Calculated properties

PBEsol gives Si: the Si(001) surface with 1 C, 2 Cl and 1 Si added, structure 68f52f an E − E_start of -2.54 eV.